Computed values

HSE06 hybrid DFT predicts that Ca₇Mo₄O₁₉ [C2/m] has a theoretical direct gap E_g^dir of 3.38 eV and a theoretical fundamental gap including spin–orbit effects of 3.32 eV.

r2SCAN+U gives Ge2V2O7 [C2/c] a theoretical direct gap E_g^dir of 1.96 eV.

HSE06 hybrid DFT predicts that La2ReO5 [I4/m] has a theoretical direct gap E_g^dir of 2.18 eV, a theoretical fundamental gap including spin–orbit effects of 2.02 eV, a theoretical density of 7.55 g cm⁻³ and a formation energy ΔE_cp relative to the most competing phases of -45 meV atom⁻¹.

r2SCAN meta-GGA gives Y₃IrO₆ [R3̄] a theoretical direct gap E_g^dir of 2.46 eV.

HSE06 hybrid DFT predicts that CsSm2CuSe4 [Cmcm] (remark: 4f levels left out) has a theoretical direct gap E_g^dir of 1.80 eV and a theoretical fundamental gap including spin–orbit effects of 1.65 eV.

HSE06 hybrid DFT predicts that Zn₂SnSiN₄ [Pmn2₁] has a theoretical direct gap E_g^dir of 2.56 eV.

HSE06 hybrid DFT predicts that InPaO₄ [I4₁/amd] has a theoretical direct gap E_g^dir of 3.98 eV.

r2SCAN meta-GGA predicts that Ba₃Np₂O₇ [I4/mmm] has a theoretical direct gap E_g^dir of 1.43 eV.

HSE06 hybrid DFT gives zinc-blende CdTe [F-43m] a theoretical direct gap E_g^dir of 1.56 eV and a theoretical fundamental gap including spin–orbit effects of 1.26 eV. Experimentally, CdTe (F-43m) has a band gap of 1.5 eV (sphalerite, at Γ).

r2SCAN+U gives MnCrF₅ [C2/c] a theoretical direct gap E_g^dir of 2.44 eV.

HSE06 hybrid DFT predicts that AgGaTeSe [I2₁2₁2₁] has a theoretical direct gap E_g^dir of 1.28 eV.

HSE06 hybrid DFT gives Na₂P₂S₆ [P2₁/m] a theoretical direct gap E_g^dir of 3.21 eV.

HSE06 hybrid DFT gives Sr2CdAs2 [Cmc21] a theoretical direct gap E_g^dir of 1.25 eV and a theoretical fundamental gap including spin–orbit effects of 1.19 eV.

r2SCANh gives Cu₂GeTeS₂ [Cc] a theoretical direct gap E_g^dir of 0.53 eV, a theoretical fundamental gap including spin–orbit effects of 0.51 eV, a theoretical density of 5.21 g cm⁻³ and a formation energy ΔE_cp relative to the most competing phases of 56 meV atom⁻¹.

HSE06 hybrid DFT predicts that lithium lutetium fluoride (LiLuF₄) [I4₁/a] has a theoretical direct gap E_g^dir of 10.02 eV, a theoretical fundamental gap including spin–orbit effects of 9.92 eV, a theoretical density of 6.13 g cm⁻³ and a formation energy ΔE_cp relative to the most competing phases of -36 meV atom⁻¹. Experimentally, it has a band gap of 10.4 eV (scheelite, single crystal), a band gap of 11.0 eV (scheelite) and a density of 6.19 g/cm³ (scheelite, single crystal).

HSE06 hybrid DFT predicts that double perovskite Ba2MgWO6 [Fm-3m] has a theoretical direct gap E_g^dir of 4.40 eV.

HSE06 hybrid DFT gives NaGdMgWO6 [P21] a theoretical direct gap E_g^dir of 5.09 eV.

HSE06 hybrid DFT gives Sr₃MnTi₂O₉ [P3̄m1] a theoretical direct gap E_g^dir of 3.48 eV and a theoretical fundamental gap including spin–orbit effects of 3.37 eV.

r2SCAN+rVV10 predicts that AuGeI₅ [C2/c] has a theoretical direct gap E_g^dir of 1.29 eV.

HSE06 hybrid DFT predicts that NaBa₃NbO₆ [R3̄c] has a theoretical direct gap E_g^dir of 4.64 eV and a theoretical fundamental gap including spin–orbit effects of 4.64 eV.

HSE06 hybrid DFT gives CaSc₂Te₄ [P2/m] a theoretical direct gap E_g^dir of 0.87 eV and a theoretical fundamental gap including spin–orbit effects of 0.56 eV.

HSE06 hybrid DFT predicts that CaMnGe₂O₆ [C2/c] has a theoretical direct gap E_g^dir of 3.12 eV.

r2SCANh gives Hg4TeS3 [Pmn21] a theoretical direct gap E_g^dir of 0.22 eV, a theoretical density of 7.63 g cm⁻³ and a formation energy ΔE_cp relative to the most competing phases of 36 meV atom⁻¹.

HSE06 hybrid DFT gives Sc2Ge2O7 [P21/c] a theoretical direct gap E_g^dir of 5.77 eV.

HSE06 hybrid DFT gives alpha-BaZn₂As₂ a theoretical direct gap E_g^dir of 0.72 eV.

HSE06 hybrid DFT gives Mg₂SeS [I4̄2d] a theoretical direct gap E_g^dir of 3.96 eV and a theoretical fundamental gap including spin–orbit effects of 3.88 eV.

HSE06 hybrid DFT gives Cs₂HgCl₂F₂ [I4/mmm] a theoretical direct gap E_g^dir of 4.78 eV.

HSE06 hybrid DFT predicts that Rb2GeTe5 [I4/mcm] has a theoretical direct gap E_g^dir of 0.76 eV and a theoretical fundamental gap including spin–orbit effects of 0.70 eV.

HSE06 hybrid DFT predicts that KLiSe [P4/nmm] has a theoretical direct gap E_g^dir of 3.64 eV.

HSE06 hybrid DFT gives AgCuHgGeS4 [I-4] a theoretical direct gap E_g^dir of 1.04 eV and a theoretical fundamental gap including spin–orbit effects of 1.02 eV.

HSE06 hybrid DFT gives boron oxide-I a theoretical direct gap E_g^dir of 8.78 eV.

HSE06 hybrid DFT gives Bi₂Sn₃Se₆ [R3̄m] a theoretical direct gap E_g^dir of 0.43 eV and a theoretical fundamental gap including spin–orbit effects of 0.05 eV.